iridium ruthenium oxide IrRu3O8 (Immm, #71)
functional: r2SCAN+rVV10
E_form: -1.18 eV atom⁻¹

Pt4AuCu intermetallic (P4/mmm, #123)
functional: HSE06
remark: doubtful: it includes the strain energy of another functional's geometry
E_form: -0.05 eV atom⁻¹

scandium indium aluminum nitride ScIn3AlN5 (Imm2, #44)
functional: vdW-DF3-opt1
remark: doubtful: it includes the strain energy of another functional's geometry
E_form: -0.69 eV atom⁻¹

Mg3Cd3Se5Te (Cm, #8)
functional: PBEsol
E_form: -0.82 eV atom⁻¹

barium lead oxide Ba3PbO5 (P-43m, #215)
functional: MACE-MPA-0 (machine-learned potential)
E_form: -2.19 eV atom⁻¹

SnSSe (C2/c, #15), freestanding sheet, 1-layer-thick film
functional: PET-OMAD-S (machine-learned potential)
remark: doubtful: it includes the strain energy of another functional's geometry
E_form: -0.38 eV atom⁻¹

magnesium cadmium mercury telluride Mg2Cd5HgTe8 (Cm, #8)
functional: SevenNet-0+D3(BJ) (machine-learned potential)
E_form: -0.44 eV atom⁻¹

lanthanum cobalt nickel arsenide LaCoNiAs2 (I-4m2, #119)
functional: SevenNet-0 (machine-learned potential)
E_form: -0.80 eV atom⁻¹

LuScO3 (lutetium scandate) (Pnma, #62)
functional: r2SCAN+rVV10
E_form: -3.90 eV atom⁻¹

SnZrCa2PN3 (Pm, #6)
functional: r²SCAN
E_form: -0.94 eV atom⁻¹

LuPd3Au intermetallic (Cm, #8)
functional: PBEsol
E_form: -0.65 eV atom⁻¹

hafnium tungsten titanium oxide HfWTi2O8 (P-4m2, #115)
functional: HSE06
E_form: -2.86 eV atom⁻¹